First-principles data

When Co3TeO8 in R-3m, No. 166 is calculated with r²SCAN+U, the formation energy is -1.00 eV/atom. When Cr3Ir5 in Cmmm, No. 65 is calculated with r²SCAN, the formation energy is -0.25 eV/atom. We ran r²SCAN on Hf8Ni21 in P-1, No. 2 and found that its formation energy is -0.46 eV/atom. We ran r²SCAN on Mg3Rh2Ag in Cmmm, No. 65 and found that its formation energy is -0.44 eV/atom. When La2CoN in Immm is calculated with r²SCAN+rVV10, the formation energy is -0.69 eV/atom. When Rb2UI4Br2 in C2/m, No. 12 is calculated with r²SCAN+U, the formation energy is -1.55 eV/atom. When CsUOsO6 in Imma, No. 74 is calculated with r²SCAN, the formation energy is -2.32 eV/atom. When Ti4IrAg in P4/mmm, No. 123 is calculated with r²SCAN, the formation energy is -0.40 eV/atom. We ran r²SCAN on TiPdAu2 in Pmmn and found that its formation energy is -0.48 eV/atom. When ScCo4Al8 in I4/mmm, No. 139 is calculated with r²SCAN, the formation energy is -0.46 eV/atom. We ran r²SCAN+U on V4O7F5 in P1, No. 1 and found that its formation energy is -2.56 eV/atom. When MoNi4Pd in F-43m, No. 216 is calculated with r²SCAN, the formation energy is -0.03 eV/atom. We ran r²SCAN+rVV10 on Rb2ScNpSe4 in P2/m, No. 10 and found that its formation energy is -1.81 eV/atom. We ran r²SCAN on BaBi2Al4O12 in I4/m, No. 87 and found that its formation energy is -2.45 eV/atom. We ran r²SCAN on Mn2VAl in P4/mmm, No. 123 and found that its formation energy is -0.34 eV/atom. We ran r²SCAN on CuMn4InSe8 in F-43m, No. 216 and found that its formation energy is -0.71 eV/atom. When YSeCl in Pmmn, No. 59 is calculated with r²SCAN+rVV10, the formation energy is -2.41 eV/atom. When Mg4ZrPt5 in P4/mmm, No. 123 is calculated with r²SCAN, the formation energy is -0.93 eV/atom. We ran r²SCAN on Cs3Pb4F12 in Im-3m, No. 229 and found that its formation energy is -2.62 eV/atom. We ran r²SCAN on Rb2C2O4 in P21/c and found that its formation energy is -1.66 eV/atom. When KFe3Cl12 in R3c is calculated with r²SCAN+U+rVV10, the formation energy is -0.92 eV/atom. We ran r²SCAN on SrCu2Zn4 in I4/mmm, No. 139 and found that its formation energy is -0.11 eV/atom. We ran r²SCAN+U on LiTlNpBr5 in C2/c, No. 15 and found that its formation energy is -1.64 eV/atom. When AuScSnSe3 in Pnma, No. 62 is calculated with r²SCAN+rVV10, the formation energy is -0.97 eV/atom. When Tl3MnNp2Te6 in C2/m, No. 12 is calculated with r²SCAN+rVV10, the formation energy is -0.79 eV/atom. We ran r²SCAN on Y2MgSnN in P4/mmm, No. 123 and found that its formation energy is -1.06 eV/atom. When Mg7In12Ga in R-3, No. 148 is calculated with r²SCAN, the formation energy is -0.06 eV/atom. When YCuSn3 in Pbcm, No. 57 is calculated with r²SCAN, the formation energy is -0.33 eV/atom. We ran r²SCAN on Y2CuS4 in P21/c, No. 14 and found that its formation energy is -1.74 eV/atom. When Ag3Bi3GeS8 in R-3m is calculated with r²SCAN, the formation energy is -0.28 eV/atom. When La2Ni3PtSi4 in P-4m2 is calculated with r²SCAN, the formation energy is -0.88 eV/atom. We ran r²SCAN on TiV2 in P63/mmc, No. 194 and found that its formation energy is 0.08 eV/atom.